Task: estimate the HSE06 on r²SCAN geometries result for an O atom (bonded to 2 In and 2 Zn; 3.58 Å from the defect) at an O vacancy (charge 0; the missing O was bonded to 1 Ga and 2 Zn; nearest metals Ga at 1.4 Å, Zn at 1.8 Å, Zn at 1.9 Å, Ga at 2.9 Å and Ga at 3.0 Å) in a-InGaZnO4 (cooling rate 3 K/ps) (remark: such values missed their lab check; a learned potential made the glass).
Answer: ¹⁷O quadrupole coupling C_Q (eQV_zz/h) -2.14 MHz